Simulation summary

Q: What does GGA-PBE give for As substituting for Sb in CoCuInSb (space group Pmn21) (25% As)?
A: The electronic density of states near the Fermi level (within about 0.4 eV) is 0.624 states/eV per atom.

Task: estimate the PBE+D3(BJ) result for the (10-11) surface plane of Sn4As3 (space group R-3m) (10.6 Å film).
Answer: surface energy 0.72 J/m²

Q: What does DFT-LDA give for a two-dimensional crystal of GeSb2Se2Te2 (space group R3m) (1 layer)?
A: The E_form is -0.12 eV/atom.

Q: What does PET-MAD-S 1.6 (machine-learned potential) give for B4P3N (space group P-43m)?
A: The G_VRH is 174.5 GPa, the Young's modulus (Voigt–Reuss–Hill average) is 400.7 GPa, the ω_max(Γ) of the simulation cell is 903.7 cm⁻¹ and the BN–BP mixing energy (F-43m endmembers as reference) is 379.3 meV atom⁻¹.